ZrNiCuAl (P-3m1), Hg substituting for Al (next to 6 Ni), 1 in 8
functional: r2SCAN
substitutional energy: 1.72 eV

GaAl3PAs3 (P3m1), Sb substituting for P, 1 in 4
functional: HSE06
substitutional energy: 1.14 eV

Ca6S5 (C2/m), Sb substituting for S (site 3 of 3), 1 in 15
functional: LDA
remark: doubtful: it includes the strain energy of another functional's geometry
substitutional energy: 3.40 eV

CsRbCd₂Sb₂ (P4mm, #99), Na_{Cd} defect, sublattice concentration 1/8
functional: r2SCAN
substitutional energy: -0.22 eV

TiPd2 (I4/mmm), W substituting for Pd, 1 in 18
functional: MACE-MPA-0 (machine-learned potential)
substitutional energy: 1.95 eV

BaNb₄O₆ (P4/mmm, #123), Sn_{Nb} defect (5-fold site), sublattice concentration 1/16
functional: PET-OMAD-S (machine-learned potential)
substitutional energy: 3.42 eV

PbSnSSe (P2/m, #10), Bi_{Pb} defect (next to 4 S and 2 Se), sublattice concentration 1/8
functional: r2SCAN
remark: doubtful: the cells may differ in a second way, such as a distortion that only some of them made, so their differences needn't come from the stated change
substitutional energy: 0.93 eV

RbNaPb₂As₂ (P3m1, #156), Sb_{Pb} defect (site 2 of 2), sublattice concentration 1/8
functional: HSE06
remark: doubtful: it includes the strain energy of another functional's geometry
substitutional energy: 0.56 eV

LuPdAl (P31m, #157), Ag_{Pd} defect (6-fold site), sublattice concentration 1/9
functional: SevenNet-0 (machine-learned potential)
substitutional energy: 1.61 eV

Ba2SiS4 (Ama2), Sb substituting for Si, 1 in 4
functional: HSE06
remark: doubtful: it includes the strain energy of another functional's geometry
substitutional energy: 2.79 eV

C15 NbCo2 (Fd-3m), As substituting for Co, 1 in 16
functional: LDA
remark: doubtful: it includes the strain energy of another functional's geometry
substitutional energy: -1.07 eV

HfPd₉Zn₂ (P4/mmm, #123), Ga_{Zn} defect, sublattice concentration 1/4
functional: BEEF-vdW
substitutional energy: -0.60 eV

Nb₂Tl₅S₄Br₉ (C2/m, #12), Pb_{Tl} defect (6-fold site), sublattice concentration 1/10
functional: r2SCAN
substitutional energy: 1.17 eV

chalcopyrite AgAlSe2 (I-42d), O substituting for Se, 1 in 16
functional: WC
remark: doubtful: it includes the strain energy of another functional's geometry
substitutional energy: -2.18 eV

NiAs-type AlP (P63/mmc), Se substituting for P, 1 in 18
functional: PBEsol+D3(BJ)
remark: doubtful: it includes the strain energy of another functional's geometry
substitutional energy: -0.77 eV

ZrGa2-type TiAl₂, Ag_{Al} defect (site 1 of 3), sublattice concentration 1/24
functional: r2SCAN+rVV10
remark: doubtful: it includes the strain energy of another functional's geometry
substitutional energy: 0.70 eV

Al₂Te₂BrI (Cm, #8), P_{Te} defect (site 1 of 2), sublattice concentration 1/12
functional: HSE06+D3(BJ)
remark: doubtful: it includes the strain energy of another functional's geometry
substitutional energy: 1.93 eV

Zr2Ti3NbN6 (P3m1), Bi substituting for Zr (site 1 of 2), 1 in 8
functional: LDA
remark: doubtful: it includes the strain energy of another functional's geometry
substitutional energy: 8.26 eV

VPt₃S₄Se₄, In_{Pt} defect (next to 3 S and 3 Se) in a sheet, sublattice concentration 1/9
functional: r2SCAN
substitutional energy: 0.01 eV

TiWPt2Al4 (Pmm2), Zn substituting for Al (site 2 of 4), 1 in 16
functional: r2SCAN
substitutional energy: 0.61 eV

In₂GaP₃ (Pmm2, #25), Ge_{P} defect (site 4 of 4), sublattice concentration 1/12
functional: vdW-DF-C09
remark: doubtful: it includes the strain energy of another functional's geometry
substitutional energy: 1.31 eV

YLuO₃ (Cm, #8), Zr_{Lu} defect (site 2 of 3), sublattice concentration 1/6
functional: PET-OMat-S (machine-learned potential)
substitutional energy: 1.60 eV

Cd₂HgSeTe₂ (C2, #5), Sb_{Te} defect, sublattice concentration 1/8
functional: PBEsol+D3(BJ)
remark: doubtful: it includes the strain energy of another functional's geometry
substitutional energy: 0.96 eV

moncheite (PtTe₂), Al_{Pt} defect, sublattice concentration 1/9
functional: r2SCAN
substitutional energy: 0.12 eV

Mn₂CoAl (F4̄3m, #216), Au_{Al} defect, sublattice concentration 1/8
functional: optB88-vdW
remark: doubtful: it includes the strain energy of another functional's geometry
substitutional energy: 0.93 eV

InGaS3 (P61), Cd substituting for In, 1 in 6
functional: PBEsol
substitutional energy: 1.37 eV

kagome-staircase Ni₃V₂O₈, Ru_{V} defect, sublattice concentration 1/4
functional: r2SCAN+rVV10
substitutional energy: 6.63 eV

Ba₂NdCu₂NbO₈ (P4/mmm, #123), Sr_{Ba} defect, sublattice concentration 1/4
functional: SevenNet-0 (machine-learned potential)
substitutional energy: 0.14 eV

tetragonal PbTiO3 (P4mm), Sn substituting for Pb, 1 in 8
functional: LDA
remark: doubtful: it relaxed to a cell whose proportions differ from the given one's by over 8%
substitutional energy: 0.25 eV

Zr₃GeO₈ (I4̄2m, #121), Co_{Ge} defect, sublattice concentration 1/4
functional: HSE06
remark: doubtful: two programs disagree under PBEsol
substitutional energy: 3.56 eV

SrTa₂V₂O₁₁ (Cm, #8), Nb_{V} defect (site 2 of 2), sublattice concentration 1/4
functional: BLYP
remark: doubtful: it includes the strain energy of another functional's geometry
substitutional energy: -0.41 eV

BaRh₂Zn₂ (I4/mmm, #139), Cs_{Ba} defect, sublattice concentration 1/5
functional: r2SCAN
substitutional energy: 2.44 eV